Crystal & Symmetry & Functional & Lattice parameter a [Å] & b-axis length [Å] & Unit-cell parameter c [Å] & Volumetric mass density [g/cm^3] & Mean NN distance [Å] & Cell angle beta (conventional cell) [deg] & measured \\
\hline
bismuth telluride & C2/m & rev-vdW-DF2 & 15.74 & 4.354 & 9.953 & 7.822 & 2.994 & 94.31 & Bi2Te3 (tetradymite, R-3m): density = 7.73 g/cm³ \\